Within LDA, HfZr2Au in P4/mmm is found to have a density of states within about 0.2 eV of the Fermi level of 0.714 states/eV per atom and a mean Fermi velocity of 2.830 10⁵ m/s.